Computed values

Within revPBE, the Fe-Ni-Cd-Zn compound FeNiCdZn (space group Pmm2) ((001) in-plane biaxial strain of -1.2%) is found to have an electronic DOS in a window of about ±0.2 eV centered on the Fermi energy of 0.598 states/eV per atom, an avg. Fermi velocity vF of 3.553 10⁵ m/s, a degree of spin polarisation around EF of -48.25 % and a max. atomic spin moment ms of 2.707 μ_B.
Within LDA, HfTaNb2N4 (space group Pmm2) (-1% biaxial strain in the (001) plane) is found to have an electronic DOS in a window of about ±0.2 eV centered on the Fermi energy of 0.320 states/eV per atom and an average in-plane stress (tensile positive) of -7.106 GPa.
TaHfC2 (space group P4/mmm) was studied in LDA, where its electronic DOS in a window of about ±0.2 eV centered on the Fermi energy equals 0.267 states/eV per atom and its avg. Fermi velocity vF equals 7.867 10⁵ m/s.
Within r²SCAN+rVV10, CrN (space group I4/mmm) (on the lattice of MoN) (remark: doubtful) is found to have an electronic DOS in a window of about ±0.2 eV centered on the Fermi energy of 0.742 states/eV per atom and an avg. Fermi velocity vF of 3.504 10⁵ m/s.
the palladium nickel silicide PdNiSi2 (space group Pmn21) was studied in PBE, where its electronic DOS in a window of about ±0.2 eV centered on the Fermi energy equals 0.250 states/eV per atom.
the hafnium zirconium nitride Hf2Zr3N5 (space group I4/mmm) (at the lattice parameters of Hf2Ti3N5) was studied in PBE, where its electronic DOS in a window of about ±0.2 eV centered on the Fermi energy equals 0.277 states/eV per atom.
Within PBE+D3(BJ), the K-In-Sn compound KInSn (space group F-43m) (remark: doubtful) is found to have an electronic DOS in a window of about ±0.2 eV centered on the Fermi energy of 0.064 states/eV per atom.
Fe2CoNi (space group P2/m) was studied in LDA, where its electronic DOS in a window of about ±0.2 eV centered on the Fermi energy equals 0.947 states/eV per atom, its avg. Fermi velocity vF equals 2.800 10⁵ m/s, its degree of spin polarisation around EF equals -67.29 % and its max. atomic spin moment ms equals 2.683 μ_B.
Within PBE+D3(BJ), the Zn-Cd-Pb compound Zn2CdPb (space group F-43m) (remark: doubtful) is found to have an electronic DOS in a window of about ±0.2 eV centered on the Fermi energy of 0.370 states/eV per atom.
the Au-Ni compound AuNi (space group P4/mmm) was studied in WC, where its electronic DOS in a window of about ±0.2 eV centered on the Fermi energy equals 1.308 states/eV per atom, its degree of spin polarisation around EF equals -65.22 % and its max. atomic spin moment ms equals 0.380 μ_B.
Ba3Al3SiGe2 (space group R32) was studied in LDA, where its electronic DOS in a window of about ±0.2 eV centered on the Fermi energy equals 0.580 states/eV per atom.
Cd3PAs (space group Cmme) was studied in PBE, where its electronic DOS in a window of about ±0.2 eV centered on the Fermi energy equals 0.166 states/eV per atom.
InS (space group P63mc) was studied in PBEsol (remark: doubtful), where its electronic DOS in a window of about ±0.2 eV centered on the Fermi energy equals 0.374 states/eV per atom.
Within PBEsol, rutile MoO2 (space group P42/mnm) is found to have an electronic DOS in a window of about ±0.2 eV centered on the Fermi energy of 0.535 states/eV per atom, a degree of spin polarisation around EF of 36.51 % and a max. atomic spin moment ms of 1.665 μ_B.
the ruthenium molybdenum silicide RuMo2Si6 (space group P-3m1) was studied in r²SCAN, where its electronic DOS in a window of about ±0.2 eV centered on the Fermi energy equals 0.516 states/eV per atom.
Within SCAN, the niobium titanium tantalum silicide NbTi2TaSi4 (space group Pmmm) (at p = 16 GPa) is found to have an electronic DOS in a window of about ±0.2 eV centered on the Fermi energy of 0.450 states/eV per atom.
Within PBE, the copper gallium sulfide CuGaS2 (space group Pmn21) is found to have an electronic DOS in a window of about ±0.2 eV centered on the Fermi energy of 0.035 states/eV per atom.
Within r²SCAN, the indium gallium telluride InGaTe3 (space group R32) is found to have an electronic DOS in a window of about ±0.2 eV centered on the Fermi energy of 0.138 states/eV per atom, a Hill-averaged shear modulus GH of 8.50 GPa, a Hill Young's modulus EH of 24.13 GPa, a C11 of 72.35 GPa, a C12 of 50.58 GPa and a C13 of 31.70 GPa.
Ge7C (space group P-43m) ((001) in-plane biaxial strain of -1.5%) was studied in AM05, where its electronic DOS in a window of about ±0.2 eV centered on the Fermi energy equals 0.078 states/eV per atom.
Within PBEsol, the zirconium molybdenum nitride ZrMoN2 (space group P-3m1) (+1.5% biaxial strain in (0001), no Poisson relaxation) (remark: doubtful) is found to have an electronic DOS in a window of about ±0.2 eV centered on the Fermi energy of 0.353 states/eV per atom.
A two-dimensional structure of Re3S5Se was studied in PW91, where its electronic DOS in a window of about ±0.2 eV centered on the Fermi energy equals 0.320 states/eV per atom.
Within r²SCAN, the tantalum platinum silicide Ta3PtSi4 (space group Pm) is found to have an electronic DOS in a window of about ±0.2 eV centered on the Fermi energy of 0.468 states/eV per atom.
Within PBE+D3, the Au-Bi compound Au5Bi (space group R32) (ε_[1-100] = +1.6%, uniaxial) is found to have an electronic DOS in a window of about ±0.2 eV centered on the Fermi energy of 0.243 states/eV per atom, an E_strained − E_unstrained of 0.084 meV per atom and a σ (uniaxial, tension positive) of 0.021 GPa.
Within r²SCAN, the Sc-Ta compound ScTa (space group P-3m1) (at the lattice parameters of TiTa) is found to have an electronic DOS in a window of about ±0.2 eV centered on the Fermi energy of 0.975 states/eV per atom and an avg. Fermi velocity vF of 2.563 10⁵ m/s.